Simulation summary

With r2SCAN, we obtain for Ba2AgZn3Al4 [No. 115] a Ba 5p orbital occupancy per atom of 6.0, a DOS-weighted average of E − E_F over occupied Ba 5p states of -13.27 eV, an Ag 4d orbital occupancy per atom of 9.8, a DOS-weighted average of E − E_F over occupied Ag 4d states of -5.33 eV, a Zn 3d orbital occupancy per atom of 10 and a DOS-weighted average of E − E_F over occupied Zn 3d states of -7.30 eV.

Calculations on Ba3HfSn2O9 [P-3m1] with r2SCAN yield a pressure coefficient of the band gap dE_g/dP of 78.9 meV/GPa, a calculated band gap volume deformation potential of -12.9 eV, a calculated direct-gap volume deformation potential a_V of -13.4 eV and a K of 163 GPa.

Calculations on PdCu2Ag [No. 123] with r2SCAN yield an unscreened free-electron (Drude) plasma energy of 6.98 eV, a minimum Drude plasma frequency over polarization directions of 6.71 eV, a plasmonic quality factor −ε_1/ε_2 at 633 nm of 0.64, a solar absorptivity of the opaque material of 31 %, a luminous transmittance T_lum for a 10 nm thin film of 31 % and a hyperbolic bandwidth of 0.00 eV.

With r2SCAN, we obtain for Pd2CuSb [No. 225] a ΔE_f of -0.3 eV atom⁻¹.

With r2SCAN, we obtain for BiRuF6 [No. 148] an effective hole mass parallel to the ab plane of 21 m₀ and an effective hole mass along the crystallographic c axis of 49 m₀.

Calculations on ZrMo6S8 [No. 148] with r2SCAN yield an electron DOS mass m_de of 2.8 m₀, an effective density of states in the conduction band at 300 K of 1.2e+20 cm⁻³, an energy difference between the first and second conduction bands of 0.00 eV, an effective hole mass of 0.84 m₀, a density of states effective mass of holes of 3.9 m₀ and a valence band effective density of states N_v at 300 K of 2e+20 cm⁻³.

With r2SCAN, we obtain for BaPt4In6 [No. 187] a DOS at E_F of 0.34 per eV per atom.

Calculations on Ba2PdO3 [No. 71] with HSE06 yield a calculated E_g^dir of 2.13 eV and a calculated E_g (with SOC) of 1.69 eV.